Calculated properties

ωB97X-D3(BJ) gives the RC for gas-phase oxidative addition of HI at Ir(Me-amd)(CO) (→ IrH(Me-amd)I(CO)) (singlet; Me-amd: N,N'-dimethylacetamidinate) a length of the I–H bond that is cleaved in the reaction of 1.62 Å, a MBO(I–H) for the bond broken during the reaction of 0.93, a r_Ir–I (bond formed during the reaction) of 2.56 Å, a Mayer bond index of the Ir-I bond that the reaction creates of 0.67, a r_Ir–H (bond formed during the reaction) of 3.35 Å and a Mayer bond index of the Ir-H bond that the reaction creates of 0.03.